According to HSE06, NaO3Ta in R-3 has a calculated energy band gap of 6.36 eV. When NaO3Ta (orthorhombic, Pnma) is measured, the band gap is 4.1 eV (direct).
At the r²SCAN level, BPt7Rh2 in R3m shows a largest site-resolved magnetic moment of 0.21 Bohr magnetons, a volume magnetization μ_0M of 0.11 T, an absolute DOS spin polarization at E_F of 9 % and an energy gain of the FM state over the most stable alternative spin configuration of 0.0 meV per magnetic atom.